| crystal | space group | system | method | remark | result | experiment |
|---|---|---|---|---|---|---|
| Pr24Mg7Hf | P4/mmm | - | r²SCAN | - | volume per atom 33 Å3/atom | - |
| Au₁₃Pt₂(113̄) surface | P1̄, No. 2 | - | r²SCAN | - | WF 5.3 eV | - |
| Ba2MoN3 | Cmce | (010) surface | r²SCAN | - | surface energy per unit area 0.4 J/m^2 | - |
| Tc₂MoB | Cmcm, No. 63 | - | the RPA on formation and cohesion (on r2SCAN's orbitals) | - | formation energy from exact exchange plus RPA correlation (EXX+RPA) -0.30 eV atom⁻¹; E_coh (RPA) 6.75 eV atom⁻¹ | - |
| BiRhSm | Pnma, No. 62 | - | r²SCAN | - | volume per atom 23 Å3/atom | - |
| Au₃NaCs₃ | C2/m, No. 12 | - | r²SCAN | - | bulk elastic modulus 14 GPa | - |
| elemental thallium(202̄1) surface | P6₃/mmc, No. 194 | - | r2SCAN+rVV10 | - | surface energy per unit area 0.5 J/m^2 | Tl (phase not stated): mean surface energy = 0.56 J/m² (553 K) |
| Hg8Cd15WSe16S8 | P1 | - | r2SCAN+rVV10 | - | formation energy per atom -0.5 eV atom⁻¹ | - |
| In₂₄CuSi₁₁S₃₆ | P1, No. 1 | - | r2SCAN+rVV10 | the magnetic order is undecided | max. atomic moment 0.11 μB; μ0M 0.01 T | - |
| CuPt-ordered AlGaAs₂ | R3m, No. 160 | - | HSE06 with spin-orbit coupling | - | calculated bandgap 1.6 eV | - |
| Zr4BN2 | C2/m | (001) surface, slab: large | BEEF-vdW, on RPBE's structures | - | E_ads of CO (BEEF-vdW) -2.42 eV | - |
| MgCe₂Si₂ | P4/mbm, No. 127 | - | r²SCAN | - | volume per atom 24 Å3/atom | - |
| K2RuONCl5 | Pnma | - | r2SCAN+rVV10 | - | formation energy per atom -1.4 eV atom⁻¹ | - |
| Ba₄MgC₄N₈F₂ | I4̄, No. 82 | - | HSE06 | - | formation energy per atom -1.2 eV atom⁻¹ | - |
| SrMg12Zn23O36 | Cm | (010) surface | r²SCAN | - | surface energy per unit area 1.2 J/m^2 | - |
| Y₂CI₂ | P3̄m1, No. 164 | - | r2SCAN+rVV10 | - | crystal density 5.46 g/cc; energy relative to the most stable decomposition products -7 meV atom⁻¹; cohesion energy 5.07 eV atom⁻¹ | - |